MnPdLaGe$_{2}$ (space group I$\bar{4}$m2) (biaxially strained by -1% in the (110) plane) was studied in PBEsol, where its density of states within about 0.2 eV of the Fermi level equals 0.513 states/eV per atom, its spin polarisation near the Fermi level equals -2.56 %, its largest spin moment on one atom equals 3.324 μB, its energy relative to the unstrained cell equals 2.058 meV/atom and its mean in-plane stress, positive in tension equals -1.793 GPa.
SnFeMn$_{2}$ (space group F$\bar{4}$3m) was studied in BLYP, where its density of states within about 0.2 eV of the Fermi level equals 0.825 states/eV per atom, its mean Fermi velocity equals 2.702 10⁵ m/s, its spin polarisation near the Fermi level equals -12.43 % and its largest spin moment on one atom equals 3.099 μB.
Within r2SCAN, Ti3In (space group P4/mmm) is found to have a density of states within about 0.2 eV of the Fermi level of 1.310 states/eV per atom and a mean Fermi velocity of 2.419 10⁵ m/s.
Within AM05, Cu$_{5}$Ti (space group Cmmm) is found to have a density of states within about 0.2 eV of the Fermi level of 0.785 states/eV per atom.